| compound | space group | method | G [GPa] | modulus of elasticity [GPa] |
|---|---|---|---|---|
| Li$_2$HgGeSe$_4$ | Pna2$_1$, No. 33 | r2SCAN+rVV10 | 14 | 36 |
| Hf$_3$Ti$_2$N$_6$ | R-3m, No. 166 | DFT (PBEsol) | 111 | 289 |
| ZrTa$_2$C$_2$ | R-3m, No. 166 | DFT (r2SCAN) | 166 | 408 |
| Ca$_2$AuC$_6$ | P-3m1, No. 164 | DFT (r2SCAN) | 73 | 180 |
| Ru$_2$HfGa | Fm-3m, No. 225 | DFT (r2SCAN) | 85 | 224 |
| Hf5CO8 | P-3m1 | DFT (r2SCAN) | 120 | 313 |
| Cs$_2$MgCl$_4$ | I4/mmm, No. 139 | r2SCAN+rVV10 | 8 | 23 |
| LiGeSe$_2$ | P2$_1$/c, No. 14 | r2SCAN+D4 | 13 | 34 |